Computed values

Compound	Space group	Method	Remark	Result
rhombohedral Ni3C	-	optB88-vdW//rev-vdW-DF2	not checked against measurements	ΔHf(298 K), harmonic approximation 0.044 eV atom⁻¹
Nb4N5	I4/m	RPBE//rev-vdW-DF2	not checked against measurements	harmonic-phonon reaction enthalpy for formation from solid Nb and N2 gas (298 K, 1 bar) -0.870 eV atom⁻¹